Calculated properties

Within r2SCAN, PdPt4Ag [P4/mmm] is found to have an interband ε<sub>2</sub> averaged over 800–2500 nm of 65.